Within DD-PBE0 on HSE06 geometries, Ga on Zn's site next to Li on Zn's site in InGaZnO4 in P2/m (Ga and Zn ordered in rows, charge +1, spin 1/2, about C1 symmetry, nucleus: In with 6 O at 2.15 to 2.26 Å, 3.11 Å from the atom with the most spin) is found to have a quadrupole coupling eQVzz/h of ¹¹⁵In of 206 MHz and a net spin on the atom (in its Voronoi cell) of -0.003 electrons. A vanadium atom occupying an In lattice site in bixbyite In2O3 in Ia-3, cubic (charge 0, spin 1, on the In site with 6 O at a mean 2.19 Å, about C2 symmetry, nucleus: In with 6 O at 2.14 to 2.23 Å, 3.33 Å from the atom with the most spin, mean of 2 alike) was studied in r2SCAN on HSE06 geometries (remark: the sign means little, as η is near 1), where its quadrupole coupling eQVzz/h of ¹¹⁵In equals 92.0 MHz. Within DD-PBE0 on HSE06 geometries, a Ca atom occupying a Ga lattice site adjacent to an In atom occupying a Ga lattice site in beta-Ga2O3 (charge 0, spin 1/2, on the Ga site with 6 O at a mean 2.00 Å and the Ga site with 6 O at a mean 2.00 Å, about C1 symmetry, nucleus: In with 6 O at 2.08 to 2.21 Å, part of the defect, 5.03 Å from the atom with the most spin) is found to have a quadrupole coupling eQVzz/h of ¹¹⁵In of 138 MHz and a net spin on the atom (in its Voronoi cell) of 0.000 electrons. An In atom occupying a Zr lattice site in monoclinic ZrO2 (charge 0, spin 1/2, about C1 symmetry, nucleus: In with 6 O at 2.10 to 2.36 Å, part of the defect, 2.5 Å from the atom with the most spin) was studied in DD-PBE0 on HSE06 geometries (remark: a lower, rearranged state exists), where its quadrupole coupling eQVzz/h of ¹¹⁵In equals 160 MHz and its net spin on the atom (in its Voronoi cell) equals 0.001 electrons.